{"formula": "ordered Hg0.25Zn0.75Te0.5S0.5", "sg": "Cm", "xc": "r²SCAN", "ΔE_mix vs. Cm HgZn3S4 and Cm HgZn3Te4 [meV/atom]": 73.90}
{"formula": "ordered Hg0.25Zn0.75Te0.25S0.75", "sg": "Cm", "xc": "r²SCAN", "ΔE_mix vs. Cm HgZn3S4 and Cm HgZn3Te4 [meV/atom]": 30.23}